Calculations on 2H-MoSe2:Ru (P63/mmc, [Ru] = 6.7×10²⁰ cm⁻³, 4.17% of Mo sites) (bulk layered crystal, periodic array of neutral dopants, at the undoped r2SCAN+rVV10 lattice, site symmetry mm2, no spin-orbit coupling) with TASK on r2SCAN+rVV10 geometries (remark: not checked against measurements; another form is close in energy, and other methods may prefer it) yield a K→H conduction valley energy at fraction 0.25 relative to the conduction band edge (undoped host) of 0.033 eV, a doping-induced change in the energy of the electron valley at 0.25 along the K→H line above the conduction band edge of -0.006 eV, a depth of the valence valley at K below the valence band edge in the undoped host of 0.329 eV and a change in the K-point valence valley depth below the VBM due to doping of -0.024 eV. With TASK on r2SCAN+rVV10 geometries, we obtain for 2H-WSe2:Zr (P63/mmc, [Zr] = 6.7×10²⁰ cm⁻³, 4.17% of W sites) (bulk layered crystal, periodic array of neutral dopants, at the undoped r2SCAN+rVV10 lattice, no spin-orbit coupling) (remark: not checked against measurements; its carriers are neither clearly free nor bound) a K→H conduction valley energy at fraction 0.25 relative to the conduction band edge (undoped host) of 0.096 eV, a doping-induced change in the energy of the electron valley at 0.25 along the K→H line above the conduction band edge of 0.031 eV and a depth of the valence valley at K below the valence band edge in the undoped host of 0.222 eV. Calculations on substitutionally doped 2H-WSe2 (P63/mmc, Ti on W, site fraction 12.5%, N_Ti = 2.0×10²¹ cm⁻³) (bulk layered crystal, periodic array of neutral dopants, at the undoped r2SCAN+rVV10 lattice, no spin-orbit coupling) with TASK on r2SCAN+rVV10 geometries (remark: not checked against measurements; its carriers are neither clearly free nor bound) yield a K→H conduction valley energy at fraction 0.25 relative to the conduction band edge (undoped host) of 0.096 eV, a doping-induced change in the energy of the electron valley at 0.25 along the K→H line above the conduction band edge of 0.012 eV and a depth of the valence valley at K below the valence band edge in the undoped host of 0.222 eV. With HSE06 on r2SCAN+rVV10 geometries, we obtain for 2H-WSe2:Cl (P63/mmc, [Cl] = 6.7×10²⁰ cm⁻³, 2.08% of Se sites) (bulk layered crystal, periodic array of neutral dopants, at the undoped r2SCAN+rVV10 lattice, no spin-orbit coupling) (remark: not checked against measurements) a K→H conduction valley energy at fraction 0.25 relative to the conduction band edge (undoped host) of 0.256 eV, a doping-induced change in the energy of the electron valley at 0.25 along the K→H line above the conduction band edge of 0.055 eV, a depth of the valence valley at K below the valence band edge in the undoped host of 0.190 eV and a change in the K-point valence valley depth below the VBM due to doping of -0.006 eV. With r2SCAN on r2SCAN+rVV10 geometries, we obtain for 2H-WS2 (P63/mmc) with Cl on 1% of the S sites (3.7×10²⁰ cm⁻³) (bulk layered crystal, periodic array of neutral dopants, at the undoped r2SCAN+rVV10 lattice, site symmetry m, no spin-orbit coupling) (remark: not checked against measurements; another form is close in energy, and other methods may prefer it) a K→H conduction valley energy at fraction 0.25 relative to the conduction band edge (undoped host) of 0.169 eV and a doping-induced change in the energy of the electron valley at 0.25 along the K→H line above the conduction band edge of 0.027 eV.